Computed values

[SCAN] Ta4FeP (P4/mcc): density of states within about 0.4 eV of the Fermi level = 0.749 states/eV per atom
[r2SCAN+D3(BJ)] Bi3S3Te2 (I4/mmm): density of states within about 0.4 eV of the Fermi level = 0.459 states/eV per atom
[r2SCAN+SOC] Zr2TiPt4Si4 (Immm), -1.2% [010] uniaxial strain: density of states within about 0.4 eV of the Fermi level = 0.337 states/eV per atom
[optB88-vdW] Hf3MoS5Te3 (P3m1): density of states within about 0.4 eV of the Fermi level = 0.445 states/eV per atom